Calculated properties

TPSS predicts that SnGe5Se5Te (space group P3m1) has a direction-averaged hole mass m_h (harmonic mean) of 0.424 m_e.
r2SCAN meta-GGA gives TiTa2Ir (space group P42/mmc, No. 131) an intrinsic resistivity at 300 K of 28 μΩ·cm.
HSE06 hybrid DFT gives Co2Cu2Al (space group I4/mmm) an average DOS within approximately ±0.2 eV of the Fermi level of 0.289 states/eV per atom, a degree of spin polarisation around E_F of -14.70 % and a maximum site-projected spin moment of 1.864 μ_B.
SevenNet-l3i5 (machine-learned potential) gives ZrV4W (space group F-43m, No. 216) (at 6 GPa) (remark: without LO-TO splitting) a highest Γ-point phonon frequency of 300 1/cm.